We ran r2SCAN on MnCN2 (manganese carbodiimide) in R-3m and found that its compression modulus is 103 GPa.

When LiSnN in R3m is calculated with r2SCAN, the net magnetic moment μ is 0.00 Bohr magnetons per atom.

In the lab, MnNiSb (F-43m) shows a density of 7530 kg/m³, or 7.53 g/cm³ (C1_b half-Heusler). When half-Heusler MnNiSb is calculated with r2SCAN+rVV10, the density ρ is 7.75 g/cc, the crystal binding energy relative to isolated atoms is 4.10 eV per atom and the Fermi-level density of states is 0.284 per eV per atom.

We ran r2SCAN+rVV10 on CeMgF6 in R-3 and found that its mean atomic volume is 14.2 Å³ per atom.

Experimentally, CuSO4(H2O) (P-1) has a formation enthalpy of -1085.8 kJ/mol. When CuSO4·H2O in C2/c is calculated with r2SCAN+rVV10, the formation energy from the elements is -1.22 eV per atom.

When LaVSe3 in Cmcm is calculated with PBE, the formation energy from the elements is -1.20 eV per atom.

When NbW in Fd-3m is calculated with r2SCAN, the shear elastic modulus is 76 GPa and the tensile modulus is 207 GPa.

We ran HSEsol on BaMgTe2 in I-42d and found that its computed min. direct gap is 2.33 eV, its density ρ is 4.81 g/cc and its decomposition energy ΔE_d (compound minus competing phases) is 116 meV per atom.

We ran HSE06 on CaMgMnN2 in P-3m1 and found that its computed min. direct gap is 1.59 eV.

When Ru2OsRh2Ir3 in Cmmm is calculated with PBE, the density ρ is 17.23 g/cc, the decomposition energy ΔE_d (compound minus competing phases) is 37 meV per atom, the crystal binding energy relative to isolated atoms is 6.92 eV per atom and the Fermi-level density of states is 1.06 per eV per atom.

We ran PBE on EuPd3 in Pm-3m and found that its maximum local magnetic moment is 6.45 μB, its magnetization is 1.03 T, its absolute spin polarisation at the Fermi level is 77 % and its energy gain of the FM state over the most stable alternative spin configuration is 5 meV per magnetic atom.

We ran r2SCAN on La2CdBi4 in I-4m2 (no spin) and found that its mean atomic volume is 32.8 Å³ per atom.

We ran PBE on YbPt in Pm-3m and found that its formation energy from the elements is -1.00 eV per atom.

We ran r2SCAN on ScCuPb in Pnma and found that its computed energy band gap is 0.00 eV.

We ran PBE on LiVCl3 in Cmcm and found that its density ρ is 2.02 g/cc and its crystal binding energy relative to isolated atoms is 3.61 eV per atom.

When K2SrCdSb2 in Pmc21 is calculated with r2SCAN, the density ρ is 4.26 g/cc, the decomposition energy ΔE_d (compound minus competing phases) is -14 meV per atom and the crystal binding energy relative to isolated atoms is 2.40 eV per atom.

We ran r2SCAN on LiInHfO4 in Imma and found that its net magnetic moment μ is 0.00 Bohr magnetons per atom.

When CsK2CuO2 in P42/m is calculated with r2SCAN, the mean atomic volume is 23.3 Å³ per atom.

We ran r2SCAN on GdAuIn in P-62m and found that its density ρ is 11.16 g/cc, its decomposition energy ΔE_d (compound minus competing phases) is -63 meV per atom, its crystal binding energy relative to isolated atoms is 4.10 eV per atom and its Fermi-level density of states is 0.34 per eV per atom.

When TiBe2 in Fd-3m (compare: elements) is calculated with PBEsol, the V_PBEsol is 10.82 Å³ per atom, the PBEsol formation enthalpy ΔH_f at 0 K is -0.186 eV per atom and the maximum local magnetic moment (PBEsol) is 0.72 μB.

When ScBeCF in R-3m is calculated with PBEsol, the density ρ is 3.30 g/cc.

We ran r2SCAN on CsBaBi in P-62m and found that its formation energy from the elements is -0.84 eV per atom.

We ran r2SCAN on Hf2CH in P3m1 and found that its compression modulus is 179 GPa.

We ran r2SCAN on U2CuGa3 in Pmm2 (remark: the crystal is unstable) and found that its energy liberated by reaction with solid H2O is 4.40 eV per molecule.

When marcasite lithium superoxide is calculated with r2SCAN, the compression modulus is 54 GPa.

When SrPbGeO4 in P212121 is calculated with r2SCAN, the mean atomic volume is 15.7 Å³ per atom.

When MgSn2WO6 in R3m is calculated with r2SCAN+rVV10, the density ρ is 6.94 g/cc, the decomposition energy ΔE_d (compound minus competing phases) is 148 meV per atom and the crystal binding energy relative to isolated atoms is 5.48 eV per atom.

We ran r2SCAN on LiCaAuC4 in C2 and found that its mean atomic volume is 17.1 Å³ per atom.

We ran HSE06 on NaMgAs in P4/nmm and found that its formation energy from the elements is -0.73 eV per atom.

When Nd3Tl4 in R-3 is calculated with PBE, the density ρ is 10.02 g/cc, the decomposition energy ΔE_d (compound minus competing phases) is 3 meV per atom and the Fermi-level density of states is 0.72 per eV per atom.

We ran PBEsol+U+V (U and V by linear response) on O3-lithium chromium oxide (element: Cr) and found that its highest PBEsol+U+V on-site magnetic moment is 2.46 μB.

As measured, RbF (NaCl structure, Fm-3m) has a Young's modulus of 33.35 GPa (polycrystal, 298 K, Voigt-Reuss-Hill average of single-crystal constants, from single-crystal elastic constants). As measured, RbF (rock salt, Fm-3m) has a shear modulus of 12.84 GPa (295 K, Hill average of single-crystal constants, ultrasonic pulse). When CsCl-type rubidium fluoride is calculated with r2SCAN, the shear elastic modulus is 18 GPa and the tensile modulus is 46 GPa.